First-principles data

Calculations on the NH$_{2}$/amorphous Al$_{2}$O$_{3}$ adsorption system with a bare substrate (adsorbed without dissociation, 0.90/nm²) with HSE06-D3//r2SCAN+rVV10 (remark: not checked against measurements; one small patch, and a learned potential made the glass) yield an adsorption energy (negative if bound) of -1.57 eV. With rev-vdW-DF2//r2SCAN+rVV10, we obtain for ClF$_{3}$ adsorbed on fluorinated anatase TiO$_{2}$(101), with 5.2 terminal F and 5.2 bridging F per nm² (adsorbed without dissociation, 0.86/nm²) (remark: not checked against measurements) an adsorption energy (negative if bound) of -0.22 eV. Calculations on HNEtMe adsorbed on Si(111), with one H on each top Si atom (adsorbed without dissociation, 0.87/nm²) with ωB97M-V//r2SCAN+rVV10 (remark: not checked against measurements) yield an adsorption energy (negative if bound) of -0.34 eV. Calculations on Si2Cl6 adsorbed on Si-terminated tetragonal MoSi2(112) precovered with 12.1 F per nm² (1.24 nm² cell) with optB88-vdW//rev-vdW-DF2 (remark: the same calculation in rev-vdW-DF2 missed its lab check on clean surfaces; the surface itself rearranges; may include a further rebuilding of the surface) yield an adsorption energy E$_{ads}$ (negative = bound) of -0.82 eV and a change in adsorbate binding energy from the clean surface (positive = weakened, negative = strengthened) of -0.09 eV.